DFT results

According to DFT (r2SCAN), a (110) thin film of intermetallic Mg4ZnGa (≈12 Å thick, Ga → Si substitution at the outermost Ga sites) (remark: doubtful) has a work function Φ of 3.88 eV.